Computed values

formula, case, method, remark, result
a-InGaZnO₄, "reaction Ga-O + H2 → Ga-H + H-O of one molecule with one Ga-O bond, at one 2.13 Å bond picked for a low transition state, with the attacked Ga bonded to 5 O, and the leaving O to 2 Zn, 1 In and 1 Ga at angles of 93°, 121° and 129° to the bond", r2SCAN+rVV10, not checked against measurements; a learned potential made the glass; the search is unsure in glasses with a metal, pre-reactive complex energy relative to the separated reactants (free molecule and empty glass) 0.51 eV
(2×2)-O_hcp/Ru(0001) at θ_O = 0.25, "C atom (in CO; bonded to O, and to Ru of the surface) of the adsorbed product of the step Ru(dmbd)(CO)3 → Ru(dmbd)(CO)2* + CO* (dmbd = 2,3-dimethylbutadiene), surface coverage 0.99 nm⁻²", r2SCAN ΔSCF on r2SCAN+rVV10 geometries, not checked against measurements; the product may have lower forms, "C 1s CLS with the bare-surface work function added, vs. gaseous Ru(dmbd)(CO)₃ (C site bonded to O and Ru) -2.21 eV; initial-state part of the C 1s shift (relative to C bonded to O and Ru in gaseous Ru(dmbd)(CO)3, after adding the adsorbate-free surface's work function) 0.45 eV; final-state (screening) part of the C 1s shift (relative to C bonded to O and Ru in gaseous Ru(dmbd)(CO)3, after adding the adsorbate-free surface's work function) -2.66 eV"
amorphous SiO₂ with 4.1 OH/nm², "reaction O-H* + MoCl5 → O-MoCl4* + HCl at a full inhibitor layer of butyltrihydroxysilane (bound by Si(nBu)(OH)3 + H* → SiC4H11O2* + H2O; 2.8 per nm²), less one molecule per cell,, 1.45 nm² periodic slab model", r2SCAN+rVV10, one patch of a glass that a learned potential made; the slab has a lower form, "qB(reacting Mo, TS) from Bader charge analysis 2.25 e; qB(reacting Cl, TS) from Bader charge analysis -0.60 e"
"Si(100)-(2×1), with one F on each dimer atom", "etch step (*Ge)2(*GeF)SiF + HF(g) → (*Ge)2SiF2 + *GeHF (HF breaking the Si-Ge dimer bond; Ge in place of three of the site's Si neighbours), 1.18 nm² cell", transition-state theory on r2SCAN+rVV10, this method missed its lab check on barriers, "common logarithm of the reaction frequency per free site in s⁻¹ at 25 °C, gas supplied at 1 Torr -11.7; common logarithm of the reaction frequency per free site in s⁻¹ at 250 °C, gas supplied at 1 Torr -5.4; common logarithm of the reaction frequency per free site in s⁻¹ at 600 °C, gas supplied at 1 Torr -1.9; log10 of the rate constant (s⁻¹) from the adsorbed state at 25 °C -9.2; log10 of the rate constant (s⁻¹) from the adsorbed state at 250 °C 0.3; log10 of the rate constant (s⁻¹) from the adsorbed state at 600 °C 5.4"
a 2-atom W cluster on bare monoclinic HfO2(-111), "lowest form found, unreacted with the surface", PBEsol, the same calculation in r2SCAN+rVV10 missed its lab check; rests on an intact structure that is metastable against reacting with the surface, "binding energy per atom relative to isolated adatoms (positive = bound) 1.90 eV; energy required to detach a single atom from the cluster onto the bare surface as an isolated adatom 3.81 eV; energy per atom above the bulk-metal reference 4.43 eV; per-atom atomisation energy of the adsorbed cluster into gas-phase atoms, leaving the clean slab 4.72 eV"